Calculated properties

Crystal & Symmetry & Theory & Result \\
\hline
monoclinic intermetallic Pd$_{2}$Ag$_{3}$ & P2$_{1}$/m, monoclinic & DFT (r2SCAN) & ⟨q$_{Bader}$⟩(Pd) -0.13 e; ⟨q$_{Bader}$⟩(Ag) 0.09 e \\
monoclinic thallium copper scandium selenide (TlCuScSe$_{3}$) & P2$_{1}$/m, monoclinic & r²SCAN+rVV10 & volume-normalized absorption cross section of a small nanosphere in water (400–700 nm) 6.9 μm²/μm³; volume-normalized absorption cross section of a small nanosphere in water (700–1350 nm) 11 μm²/μm³ \\
rhombohedral intermetallic RhIr$_{2}$Pd & R$\bar{3}$m, rhombohedral & DFT (r2SCAN) & imaginary part of the interband dielectric function at 3 eV 15; imaginary part of the interband dielectric function at 5 eV 4.3 \\
Ag4SbTe4 & C2/m & r²SCAN+rVV10 & occupied Te 5s band centre relative to E$_{F}$ -11.22 eV; n(Te 5p) per atom summed over filled states 4.5; occupied Te 5p band centre relative to E$_{F}$ -2.71 eV \\